1. orthorhombic NbWB₂ (Pmc2₁): HISS cell volume per atom 10.6 Å³/atom
2. triclinic Nb₂VFe₃Ir₃Ni₃ (P1̄): r2SCAN (remark: doubtful) cell volume per atom 13.1 Å³/atom
3. tetragonal ordered SnS₀.₄Se₀.₆ (I4/mmm), using the Pb₅S₂Se₃ cell parameters: r2SCAN minimum optical phonon frequency ω_min at the Γ point (imaginary modes negative) -112.7 1/cm
4. rhombohedral MgPb₄Se₂Te₃ (R3m): PBEsol formation energy -0.32 eV/atom
5. rhombohedral Cd₃HgSb₄P₄ (R3m): HSE06 (remark: doubtful) density of states within about 0.4 eV of the Fermi energy 0.335 states/eV per atom
6. orthorhombic Pt₅Ag (Cmmm), using the Pt₅Cu cell parameters: r2SCAN (remark: without LO-TO splitting) highest Γ-point phonon frequency 221 1/cm
7. Ga4AsP3 (I-42m): B3PW91 theoretical lowest direct band-gap energy E_dir 2.547 eV
8. tetragonal MgYScPt₂ (I4̄m2): r2SCAN cell volume per atom 20.8 Å³/atom
9. monoclinic Li₂YScSeS₃ (Pm): G0W0+BSE BSE refractive index at 589 nm 2.616
10. rhombohedral Hf₃S₂SeTe₃ (R3), -3% (0001) biaxial strain: HSE06+D3(BJ) cell volume per atom 24.1 Å³/atom
11. rhombohedral Nb₂W₃ (R3̄m): PET-OMAD-S (machine-learned potential) Voigt–Reuss–Hill shear modulus 79.82 GPa, E_VRH 215.0 GPa, C11 338.2 GPa, C12 178.1 GPa, C13 184.0 GPa, C33 332.5 GPa
12. MgYIr4 (F-43m): rVV10 density of states within about 0.2 eV of the Fermi energy 0.954 states/eV per atom